TM predicts that Hf substituting for Ti (Hf_Ti) in Ti₂PS₂ in R-3m (1 of 14 replaced) (remark: doubtful: it includes the strain energy of another functional's geometry) has a substitution energy of -0.44 eV.
vdW-DF3-opt1 gives the MgBa₂S₂I₂ (100) surface in I4/mmm (12.4 Å thick film) an electron affinity of 2.60 eV.
hybrid DFT (HSE06) predicts that the (11-20) surface of Sr2Zn2GeSn in P-6m2 (8.9 Å film) has a computed smallest direct gap of 0.649 eV.
hybrid DFT (HSE06) predicts that a neutral Mo interstitial in TaWMo2Se8 in Cm (24-atom cell) (remark: doubtful: the cells may differ in a second way, such as a distortion that only some of them made, so their differences needn't come from the stated change) has a density of states within about 0.4 eV of the Fermi level of 0.098 states/eV per atom.